Simulation summary

ωB97X-D3(BJ) run on homogeneous gas reaction in which TiH3Cl and AlH3 swap ligands to yield TiH4 and AlH2Cl finished: Ti-H distance (new bond in the first product) = 1.69 Å, Ti-H Mayer bond order (new bond in the first product) = 0.97, Hirshfeld charge on the Ti in the first product = 0.57 e, Al-Cl distance (new bond in the second product) = 2.10 Å, Al-Cl Mayer bond order (new bond in the second product) = 1.18, Hirshfeld charge on the Al in the second product = 0.52 e